Task: estimate the r²SCAN result for substitutional beryllium on the gallium site next to substitutional selenium on the arsenic site (Be_Ga–Se_As) in zinc-blende gallium arsenide (lowest formation energy configuration for each q).
Answer: relaxation volume in charge state 0 -10.0 Å3, slope of the defect formation energy versus biaxial strain in the (001) plane (tensile positive) for charge state 0 52 meV/%, strain derivative of the defect formation energy for uniaxial stress along [110] (tensile strain positive), charge state 0, minimum over defect orientations 25 meV/% and strain derivative of the defect formation energy for uniaxial stress along [110] (tensile strain positive), charge state 0, maximum over defect orientations 26 meV/%

Task: estimate the DD-r2SCAN result for substitutional barium on the hafnium site next to substitutional nitrogen on the oxygen site (Ba_Hf–N_O) in monoclinic hafnia (space group #14) (lowest formation energy configuration for each q) (remark: not checked against measurements).
Answer: relaxation volume for q = +3, E_F at the VBM 16.3 Å3, V_rel (q = +3, E_F = CBM) 20.1 Å3, strain derivative of the defect formation energy, dE_f/dε, for biaxial tension in the (001) plane, q = +3, E_F at the VBM -321 meV/% and formation energy change per unit tensile strain under [100] uniaxial stress, q = +3, E_F at the valence band maximum -29 meV/%

Task: estimate the HSEsol result for silicon on the hafnium site next to silicon on the hafnium site (Si_Hf–Si_Hf) in zircon-type hafnium silicate (lowest formation energy configuration for each q) (remark: not checked against measurements).
Answer: relaxation volume for q = +1, E_F at the VBM 9.3 Å3 and V_rel (q = +1, E_F = CBM) 12.9 Å3

Task: estimate the DD-r2SCAN result for substitutional vanadium on the silicon site next to a carbon self-interstitial in 4H-silicon carbide (space group #186) (lowest formation energy configuration for each q) (remark: the spin is unsure; not checked against measurements).
Answer: relaxation volume for q = +1, E_F at the VBM 12.6 Å3, V_rel (q = +1, E_F = CBM) 13.1 Å3, strain derivative of the defect formation energy, dE_f/dε, for biaxial tension in the (001) plane, q = +1, E_F at the VBM -314 meV/% and formation energy change per unit tensile strain under [100] uniaxial stress, q = +1, E_F at the valence band maximum -125 meV/%

Q: What does HSE give for substitutional molybdenum on the indium site next to an oxygen self-interstitial (Mo_In–O_i) in bixbyite indium(III) oxide (lowest formation energy configuration for each q) (remark: not checked against measurements)?
A: The relaxation volume in charge state 0 is 1.7 Å3.

Task: estimate the r²SCAN result for substitutional technetium on the silicon site (Tc_Si) in zinc-blende SiGe (ordered phase of the alloy, minimum-energy defect configuration at each q) (remark: not checked against measurements).
Answer: relaxation volume for q = -1, E_F at the VBM 1.7 Å3, V_rel (q = -1, E_F = CBM) 4.5 Å3, strain derivative of the defect formation energy, dE_f/dε, for biaxial tension in the (001) plane, q = -1, E_F at the VBM -12 meV/% and formation energy change per unit tensile strain under [110] uniaxial stress, q = -1, E_F at the valence band maximum -6 meV/%

Q: What does r²SCAN give for substitutional lanthanum on the calcium site next to substitutional oxygen on the fluorine site (La_Ca–O_F) in fluorite calcium fluoride (lowest formation energy configuration for each q) (remark: not checked against measurements)?
A: The relaxation volume for q = +1, E_F at the VBM is 12.3 Å3 and the V_rel (q = +1, E_F = CBM) is 23.1 Å3.

Q: What does HSE give for substitutional silicon on the lanthanum site next to substitutional strontium on the lanthanum site (Si_La–Sr_La) in hexagonal lanthana (lowest formation energy configuration for each q) (remark: not checked against measurements)?
A: The relaxation volume for q = -2, E_F at the VBM is 9.5 Å3, the V_rel (q = -2, E_F = CBM) is 7.8 Å3, the strain derivative of the defect formation energy, dE_f/dε, for biaxial tension in the (001) plane, q = -2, E_F at the VBM is -109 meV/%, the strain derivative of the defect formation energy for uniaxial stress along [100] (tensile strain positive), charge state -2, E_F at the VBM, minimum over defect orientations is -25 meV/% and the upper limit over orientations of the formation energy vs. tensile strain slope, uniaxial stress along [100], charge -2, Fermi energy at the valence band edge is -9 meV/%.

Task: estimate the r²SCAN result for substitutional antimony on the germanium site next to an oxygen vacancy (Sb_Ge–V_O) in argutite (germania) (lowest formation energy configuration for each q) (remark: not checked against measurements).
Answer: relaxation volume for q = +1, E_F at the VBM 7.4 Å3, V_rel (q = +1, E_F = CBM) 15.6 Å3, strain derivative of the defect formation energy, dE_f/dε, for biaxial tension in the (001) plane, q = +1, E_F at the VBM -175 meV/% and formation energy change per unit tensile strain under [100] uniaxial stress, q = +1, E_F at the valence band maximum -46 meV/%

Q: What does HSE give for substitutional calcium on the aluminum site next to substitutional chlorine on the oxygen site (Ca_Al–Cl_O) in α-aluminum oxide (lowest formation energy configuration for each q) (remark: not checked against measurements)?
A: The relaxation volume for q = +2, E_F at the VBM is 24.4 Å3 and the V_rel (q = +2, E_F = CBM) is 40.8 Å3.

Q: What does r²SCAN give for F migration by the interstitial mechanism in NbN (space group P-6m2) (at the highest saddle for diffusion along [001], F next to 3 N and 6 Nb) (remark: rough, from a coarse k-mesh)?
A: The relaxation volume is 8.6 Å3.

Q: What does HSE give for Al on C's site next to N on C's site in C (space group Fd-3m) (in its lowest form at each charge)?
A: The relaxation volume in charge state 0 is 9.2 Å3, the slope of the defect formation energy versus biaxial strain in the (001) plane (tensile positive) for charge state 0 is -476 meV/%, the strain derivative of the defect formation energy for uniaxial stress along [110] (tensile strain positive), charge state 0, minimum over defect orientations is -246 meV/% and the strain derivative of the defect formation energy for uniaxial stress along [110] (tensile strain positive), charge state 0, maximum over defect orientations is -226 meV/%.

Q: What does HSE give for substitutional aluminum on the tin site next to substitutional antimony on the tin site (Al_Sn–Sb_Sn) in rutile tin dioxide (space group #136) (lowest formation energy configuration for each q) (remark: not checked against measurements)?
A: The relaxation volume in charge state 0 is -10.6 Å3, the slope of the defect formation energy versus biaxial strain in the (001) plane (tensile positive) for charge state 0 is 123 meV/% and the formation energy change per unit tensile strain under [100] uniaxial stress, defect charge 0 is 26 meV/%.

Task: estimate the HSE result for substitutional carbon on the oxygen site next to an oxygen vacancy (C_O–V_O) in wurtzite beryllium oxide (space group #186) (at the lowest point of the migration energy curve) (remark: a rival form or path lies close; not checked against measurements).
Answer: relaxation volume for q = -2, E_F at the VBM 7.7 Å3 and V_rel (q = -2, E_F = CBM) -8.3 Å3

Task: estimate the DD-r2SCAN result for substitutional aluminum on the silicon site next to substitutional zirconium on the silicon site (Al_Si–Zr_Si) in alpha-quartz silica (space group #154) (lowest formation energy configuration for each q) (remark: not checked against measurements).
Answer: relaxation volume in charge state 0 26.2 Å3

Task: estimate the HSE result for Pd on Si's site next to interstitial H in diamond cubic Si (space group Fd-3m) (in its lowest form at each charge).
Answer: relaxation volume in charge state 0 1.0 Å3, min. slope of formation energy vs. (001) biaxial tensile strain across orientational variants of the defect, charge 0 -111 meV/%, maximum dE_f/dε over defect orientations for biaxial tensile strain in the (001) plane, charge state 0 61 meV/%, strain derivative of the defect formation energy for uniaxial stress along [110] (tensile strain positive), charge state 0, minimum over defect orientations -102 meV/% and strain derivative of the defect formation energy for uniaxial stress along [110] (tensile strain positive), charge state 0, maximum over defect orientations 69 meV/%